Simulation summary

Compound, Case, Method, Remark, Lower limit of lg(r_TiN(100)/r_SiO2) at 150 °C, Lower limit of lg(r_TiN(100)/r_SiO2) at 250 °C, Lower limit of lg(r_TiN(100)/r_SiO2) at 350 °C, Upper limit of log10 of the uptake rate on TiN(100) over that on SiO2 at 150 °C, Upper limit of log10 of the uptake rate on TiN(100) over that on SiO2 at 250 °C, Upper limit of log10 of the uptake rate on TiN(100) over that on SiO2 at 350 °C
bare TiN(100) versus amorphous SiO2 with 4.1 OH per nm², "initial uptake of (1-ethyl-1,4-cyclohexadiene)(ethylbenzene)ruthenium after the inhibitor ethanol (100 Pa; a full layer wherever it stays), P_prec = 10 Pa", transition-state theory on rev-vdW-DF2//r2SCAN+rVV10 (no better than guessing on published processes), "this method missed its lab check on sticking probabilities; first steps on ideal surfaces, not a film's selectivity; one patch of a glass that a learned potential made; the limits are for a further step that takes 1 s or no time; the reference surface relaxed to a lower form; the slab has a lower form; this approach missed its lab check on selectivity; uptake on SiO2 is rough; uptake on TiN(100) may be too low", -72.3, -58.5, -48.9, -66.2, -50.6, -41.7